Simulation summary

## NiTeO2 [R-3m], C substituting for O, 1 in 16
PBEsol+DMFT results
largest lasting moment of a d shell in the paramagnet: 1.855 μB
largest instantaneous moment of a d shell: 1.896 μB